Computed values

NbZrCN (#51) ((001)-plane biaxial strain: -0.5%) was studied in r²SCAN, where its DOS within ~0.2 eV of EF equals 0.205 states/eV per atom, its energy relative to the unstrained structure equals 1.243 meV per atom and its mean in-plane stress (negative in compression) equals -3.250 GPa.
Within WC, intermetallic ZrTiCo2 (#225) is found to have a DOS within ~0.2 eV of EF of 1.087 states/eV per atom, an average Fermi velocity of 2.802 10⁵ m/s, a spin polarization around the Fermi energy of 15.72 % and a maximum site-projected spin moment of 0.881 Bohr magnetons.
C (carbon) (#12) was studied in HSE06+BSE, where its binding energy of the lowest zero-momentum exciton equals 0.304 eV and its RI at 589 nm (incl. excitons) equals 2.415. As measured, C (diamond, Fd-3m) has an exciton binding energy of 80 meV and a refractive index of 2.42 (visible light).
intermetallic TaW4V4 (#139) was studied in r2SCAN+rVV10, where its enthalpy of formation equals -0.05 eV per atom.
NaNCO (#160) ((0001)-plane biaxial strain: +2.4%) was studied in HSE06, where its calculated lowest direct bandgap equals 6.013 eV.
Rb2AgF5 (rubidium silver fluoride) (#123) was studied in r²SCAN, where its lattice parameter along the a axis equals 5.984 Å, its c lattice constant equals 4.353 Å, its crystal density equals 3.982 g cm⁻³, its average nearest-neighbor distance ⟨dNN⟩ equals 2.274 Å, its shortest Rb–X distance (X in the first shell) equals 2.992 Å and its longest center-to-vertex distance in the Rb coordination polyhedron equals 3.037 Å.
AlGa7TeSe7 (#156) was studied in r2SCAN+D3(BJ) (remark: doubtful), where its conduction-band effective mass equals 0.17 m_0.
YUO4 (yttrium uranium oxide) (#123) ((001)-plane biaxial strain: +2.4%) was studied in r²SCAN, where its maximum site-projected spin moment equals 0.986 Bohr magnetons, its energy relative to the unstrained structure equals 21.62 meV per atom and its mean in-plane stress (negative in compression) equals 11.03 GPa.
Within r²SCAN, intermetallic MgFePd6 (#63) is found to have a crystal density of 10.08 g cm⁻³, an average nearest-neighbor distance ⟨dNN⟩ of 2.738 Å, a lattice parameter along the a axis of 5.541 Å, a lattice parameter b of 15.44 Å and a c lattice constant of 5.535 Å.
AlGa (R-3m) (-0.5% biaxial strain in the (0001) plane) was studied in PBEsol, where its calculated Eg equals 0.00 eV.
Within GAM, Mg4La4CdAg3In4 (P-43m) is found to have a DOS within ~0.4 eV of EF of 0.781 states/eV per atom.
Within LDA, CsGeO6I (#149) is found to have an enthalpy of formation of -1.32 eV per atom.